First-principles data

optB88-vdW//rev-vdW-DF2 run on Si₂H₆* → SiH₃SiH₂* + H* on Co/Si-terminated CoSi(100) with 1.9 Cp/nm² preadsorbed, 1.56 nm² cell (remark: not checked against measurements; it may split as it lands) finished: reaction energy E_rxn, non-interacting separate adsorbates = -0.38 eV
PBEsol on HSE06 geometries run on ZrSiO4 [I41/amd], F on O's site next to a vacancy of O, charge -2, spin 1/2, about Cs symmetry, nucleus: F with 2 Zr at 2.08 to 2.26 Å, part of the defect, 4.32 Å from the atom with the most spin (remark: in a test radical the isotropic part was over 25% off the all-electron value) finished: isotropic part of the fluorine-19 hyperfine coupling = -24.7 MHz, axial component b of the fluorine-19 hyperfine interaction (A∥ = a_iso + 2b) = -2.51 MHz
r2SCAN ΔSCF on r2SCAN+rVV10 geometries run on HfO₂(-111) (monoclinic, fluorinated, F coverage 18.3 nm⁻²), Zr atom (bonded to 4 N, and to 2 F of the surface) of intact adsorbed Zr(NMe2)4, coverage 0.76 per nm² (remark: not checked against measurements; the surface is metastable, as it has a lower form; a bond of the surface opens; less sure for a transition metal in a compound) finished: Zr 3d5/2 binding energy shift referenced to Zr bonded to 4 N in gas-phase tetrakis(dimethylamido)zirconium = 2.58 eV, initial-state part of the Zr 3d5/2 shift (relative to Zr bonded to 4 N in gaseous Zr(NMe2)4) = 3.54 eV, final-state (screening) part of the Zr 3d5/2 shift (relative to Zr bonded to 4 N in gaseous Zr(NMe2)4) = -0.96 eV
HSE06 on r2SCAN geometries run on amorphous In-Ga-Zn oxide (In:Ga:Zn = 1:4:1), Ga atom (bonded to 5 O; 3.49 Å from the defect) at an O vacancy holding two H (charge +2; as one H on metal and a hydroxyl; the missing O was bonded to 3 Ga and 1 Zn; nearest metals Ga at 1.8 Å, Ga at 2.0 Å, Ga at 2.4 Å, Zn at 2.7 Å and Ga at 3.5 Å) (remark: such values missed their lab check; a learned potential made the glass) finished: ⁷¹Ga C_Q = 16.6 MHz
r2SCAN run on intermetallic Cu₂Al₃ [P-3m1, #164], self-supporting film (orientation (11-20), thickness 1.43 nm), 7 atomic layers, 300 K, current along [0001] (remark: not checked against measurements) finished: width-normalised Sharvin conductance G_Sh/W = 8.70 G₀/nm, ballistic conductance per unit cross-sectional area = 0.470 ×10¹⁵ S/m², ballistic conductance per unit area normalised by its bulk value = 0.884, σ/σ_bulk (same constant τ) = 0.716
DD-PBE0 on HSE06 geometries run on magnesium oxide (MgO), complex of a lithium-for-magnesium substitution and the hydrogen interstitial, charge -1, spin 1/2, about C3v symmetry, nucleus: Li with 1 H at 1.69 Å and 3 O at 2.00 Å, part of the defect, 1.69 Å from the atom with the most spin (remark: this charge is never the stable one) finished: ⁷Li Fermi contact coupling A_iso = 19.9 MHz, ⁷Li dipolar hyperfine coupling T (A∥ = a_iso + 2T) = 4.22 MHz, nuclear quadrupole coupling constant of lithium-7 = -0.05 MHz, atomic spin population (Voronoi partitioning) = 0.012 electrons
r2SCAN ΔSCF on HSE06 geometries run on Si₂N₂O/Si(001) stack, Si atom (bonded to 3 N at 1.67 to 1.74 Å and 1 O at 1.87 Å; 1.9 Å from the defect's centre; 2.1 Å into the amorphous Si2N2O from the interface) at an N vacancy (charge +1; 2.7 Å into the amorphous Si2N2O from the interface) in a stack (remark: atoms' shifts narrowly missed their lab check; one small model of the interface; atoms move off their sites; the frozen core made Si's shifts 12% too large in test molecules) finished: ΔE_B(Si 2p) relative to the same atom in the defect-free system = 1.25 eV
r2SCAN+rVV10//rev-vdW-DF2 run on reaction 5 Ti(N(CH3)2)2Cl2(g) + 13 SiH3CH3(g) → Ti5Si3(s) + 10 CH3NCH2(g) + 10 SiH3Cl(g) + 3 H2(g) + 13 CH4(g) (remark: this method missed its lab check, putting depositions too far uphill) finished: electronic contribution to the reaction energy = 14.89 eV, Gibbs free energy change at 200 °C for gaseous reactants and products each at 1 bar = 3.05 eV, Gibbs free energy change at 300 °C for gaseous reactants and products each at 1 bar = 0.83 eV, Gibbs free energy change at 400 °C for gaseous reactants and products each at 1 bar = -1.38 eV
HSE06 run on indium phosphide (InP), antimony interstitial, in the lowest form on its migration path (remark: a rival form or path lies close; the same calculation in r2SCAN missed its lab check) finished: min eig(P_ij), elastic dipole tensor, q = +1, E_F − E_VBM = 0 (positive for expansion) = 9.1 eV, middle principal elastic dipole moment at charge +1, Fermi level at VBM (sign convention: positive expands the crystal) = 15.7 eV, maximum principal elastic dipole, charge +1, E_F − E_VBM = 0 (positive for expansion) = 23.5 eV
rev-vdW-DF2 run on reaction Hf(N(CH3)2)4* → Hf(N(CH3)2)3* + N(CH3)2* on Si-terminated HfSi(210) (axes b < c < a) finished: d_TS(Hf-N), breaking bond = 3.17 Å, ν_imag of the transition state (magnitude, slab frozen) = 64 cm⁻¹, net atomic Bader charges summed over the adsorbate in the transition state = -0.38 e, ZPE correction to E_a,fwd = -0.02 eV
transition-state theory on r2SCAN+rVV10 run on H-covered Ge(001)-2×1, reaction SiH3CH3(g) + H* → SiH2CH3* + H2(g) (exchange with a surface group; the two bonds swap partners) at a surface Ge atom, 2.56 nm² cell (remark: not checked against measurements) finished: lg(r/s⁻¹) per free surface site, gas → TS, 1 Torr, 300 °C = -15.5, lg(r/s⁻¹) per free surface site, gas → TS, 1 Torr, 400 °C = -12.7, lg(r/s⁻¹) per free surface site, gas → TS, 1 Torr, 500 °C = -10.7, base-10 logarithm of the rate constant (s⁻¹) at 300 °C, with the adsorbed state as the initial state = -6.9, base-10 logarithm of the rate constant (s⁻¹) at 400 °C, with the adsorbed state as the initial state = -4.0, base-10 logarithm of the rate constant (s⁻¹) at 500 °C, with the adsorbed state as the initial state = -1.9
r2SCAN run on N at the Σ11 (113)[1-10] symmetric tilt grain boundary of fcc Ag, one solute atom per 0.70 nm² (remark: not checked against measurements) finished: solute energy at the most stable free-surface site on either side of the fracture, relative to interstitial solution in bulk Ag (negative = segregates) = -0.50 eV
RPBE//rev-vdW-DF2 run on reaction Cu(dmap)2* → Cu(dmap)* + dmap* on Al-terminated θ-CuAl2(001) precovered with 1.1 dmap per nm², 1.83 nm² cell, dmap: 1-dimethylamino-2-propoxide (remark: the surface itself rearranges; it binds differently on the clean surface; the clean surface's value is doubtful) finished: E_TS(covered) − E_TS(clean), both relative to the gas phase = 1.03 eV
r2SCAN run on cubic diamond (carbon), complex of a substitutional nitrogen dopant and a substitutional tin dopant, in its lowest form at each charge finished: Ω_rel at q = 0 = 18.3 Å^3, minimum dE_f/dε over defect orientations for biaxial tensile strain in the (001) plane, charge state 0 = -997 meV/%, largest (most positive or least negative) strain derivative of the formation energy among defect orientations, (001) biaxial tension, q = 0 = -762 meV/%, rate of change of the formation energy with uniaxial-stress tensile strain along [110], q = 0, lowest value over orientations = -571 meV/%, strain sensitivity of the defect formation energy under [110] uniaxial tensile stress, signed maximum over orientations (q = 0) = -355 meV/%
HSE06 run on theta-alumina, complex of a nitrogen-for-oxygen substitution and a silicon-for-aluminum substitution, charge +1, spin 1/2, on the Al site with 4 O at a mean 1.77 Å and the O site with 3 Al at a mean 1.79 Å, about C1 symmetry, nucleus: O with 3 Al at 1.76 to 1.88 Å, 2.73 Å from the atom with the most spin finished: ¹⁷O isotropic hyperfine coupling constant = -1.78 MHz, ¹⁷O dipolar hyperfine coupling T (A∥ = a_iso + 2T) = -2.84 MHz, ¹⁷O nuclear quadrupole coupling e²Qq/h = 2.93 MHz, EFG asymmetry parameter η = 0.18, atomic spin population (Voronoi partitioning) = 0.014 electrons, net p-electron spin within the atom's projector augmented-wave sphere = 0.012 electrons
PBEsol on HSE06 geometries run on hexagonal lanthanum oxide [P-3m1, #164], complex of a fluorine-for-oxygen substitution and a silicon-for-lanthanum substitution, charge +1, spin 1/2, on the O site with 6 La at a mean 2.73 Å, about C1 symmetry, nucleus: F with 5 La at 2.55 to 2.89 Å, part of the defect, 2.73 Å from the atom with the most spin (remark: this charge is never the stable one; the cell is far too small for this state; in a test radical the isotropic part was over 25% off the all-electron value) finished: isotropic part of the fluorine-19 hyperfine coupling = 3.64 MHz, axial component b of the fluorine-19 hyperfine interaction (A∥ = a_iso + 2b) = -0.39 MHz
ωB97M-V/SMD//B3LYP-D4 run on the aqueous cleavage of the Si-Si bond of Si(OH)3-SiH2F (a cluster model of silicon) by OH⁻, 3 further explicit waters, etchant at 1 mol/L, associative path (remark: this method missed its lab check) finished: relative free energy of the product complex (PC) at 25 °C, with the sum of the isolated reactants set to zero = -140.1 kJ mol⁻¹
PBEsol ΔSCF on HSE06 geometries run on Al2O3 on GaN(0001), Al atom (bonded to 5 O at 1.81 to 1.98 Å; 2.3 Å from the defect's centre; 2.2 Å into the amorphous Al2O3 from the interface at the Ga face (0001) of GaN) at an O vacancy (charge +2; 1.1 Å into the amorphous Al2O3 from the interface at the Ga face (0001) of GaN) in a stack (remark: atoms' shifts narrowly missed their lab check; one small model of the interface; the glass has partly ordered; includes a wider rearrangement of the stack; the frozen core made Al's shifts 12% off in test molecules) finished: Al 2p binding energy shift relative to the average inside the defect-free amorphous Al₂O₃ = 0.62 eV, initial-state contribution to the Al 2p core-level shift relative to the mean line position inside defect-free amorphous Al₂O₃ = 0.79 eV, Al 2p binding energy shift arising from final-state effects, relative to the average line inside the amorphous Al₂O₃ in the absence of the defect = -0.17 eV
PBEsol run on a single Au adatom on Rh(110) (remark: the same calculation in r2SCAN+rVV10 missed its lab check on metal adatoms) finished: adsorption energy relative to the free atom (negative = bound) = -4.079 eV
DD-PBE0 on HSE06 geometries run on hexagonal boron nitride, complex of a nitrogen-on-boron antisite defect and the hydrogen interstitial, at the measured lattice, charge 0, spin 1/2, about Cs symmetry, nucleus: B with 3 N at 1.44 to 1.45 Å, 3.06 Å from the atom with the most spin, mean of 2 alike finished: isotropic component of the boron-11 hyperfine interaction = -0.09 MHz, A_dip(¹¹B) (A∥ = A_iso + 2A_dip) = 0.73 MHz, boron-11 quadrupole coupling constant (QCC) = 3.74 MHz, atomic spin population (Voronoi partitioning) = 0.000 electrons
HSE06-D3(BJ)//r2SCAN+rVV10 run on F-terminated Si₀.₅Ge₀.₅(100)-(2×1) surface with one F per dimer atom, etch step (*Ge)(*GeF)(*Si)SiF + F(g) → (*Ge)(*GeF)SiF2 + *Si• (F• breaking the Si-Si back bond), at a site where one Si atom starts bonded to F at 1.59, Si at 2.36, Ge at 2.39, Ge at 2.47 Å, 1.22 nm² cell (remark: this method missed its lab check on barriers; a barrierless path may exist; a structure isn't fully relaxed; its electronic state is in doubt; one random arrangement of the alloy; semilocal DFT tends to lower or remove radicals' barriers; the etchant has already bound at the start; the saddle covers only part of the step; the saddle may be that of another motion) finished: energy barrier for the back reaction = 1.13 eV
r2SCAN+rVV10 run on adsorbate-free Ir(111), band of the in-plane vibration of H bonded to three Ir (the higher in wavenumber of 2 such; one mode per cell) at the reacting site after the step SiHMe3 → SiMe3* + H*, 1.0 nm² cell (remark: such values missed their lab check in r2SCAN+rVV10; the product may have lower forms) finished: harmonic vibrational frequency = 745 cm⁻¹, harmonic band position after H → D exchange = 526 cm⁻¹
r2SCAN run on tantalum nitride (TaN) [P-6m2, #187], vacancy-assisted rhodium migration, on Ta's site, paired with a vacancy of Ta (remark: not checked against measurements) finished: vacancy–solute binding energy, positive for attraction = 0.87 eV
r2SCAN run on an extra V atom in amorphous W36Si14N50, relaxed from the largest voids, mean over sites (remark: this method missed its lab check; a learned potential made the glass; the glass settled further at some sites; single hops understate the barrier to diffusion) finished: lowest barrier for a single hop = 1.28 eV, transition-state solution energy for the easiest hop, relative to bulk vanadium = 0.29 eV